DFT results

Task: estimate the r2SCAN result for cubic CaCu2In(3 1 1) surface (Fm-3m, cubic) (remark: perhaps lowered by a distortion).
Answer: surface formation energy 0.75 J/m^2

Task: estimate the derived from HSE06, and from the study of self-trapping (r²SCAN, with the carrier's self-interaction removed) result for triclinic Na3Ge3TaSi2O14 (P1, triclinic).
Answer: computed band-gap energy reduced by the depth of the small hole polaron level 3.10 eV

Task: estimate the the study of adsorption in HSE06 (starting from r²SCAN's structures) result for the (100) surface of KTa2Mo2Si8N16 (Amm2).
Answer: E_ads(O) from HSE06 3.08 eV

Q: What does r²SCANh give for cubic Ni7FeO8 (Fm-3m, cubic)?
A: The magnetic moment is 0.12 μB per atom.

Q: What does HSE06 give for monoclinic NaInSn2Se2S4 (C2/m, monoclinic)?
A: The computed bandgap is 2.00 eV.

Task: estimate the r²SCAN+rVV10 result for the (100) surface of Li3TaTe4 (P-43m) (remark: may be polar).
Answer: surface formation energy 0.39 J/m^2

Q: What does r2SCAN give for orthorhombic LaCuMgS3 (Cmcm, orthorhombic)?
A: The shear modulus G is 36 GPa and the Young's modulus is 94 GPa.

Q: What does BEEF-vdW, on RPBE's structures give for orthorhombic ZrGa2Ge(0 0 1) surface (Amm2, orthorhombic)?
A: The H adsorption energy (BEEF-vdW) is -0.01 eV, the OH adsorption energy (BEEF-vdW) is -0.29 eV and the BEEF-vdW adsorption energy of H relative to that of OH is 0.28 eV.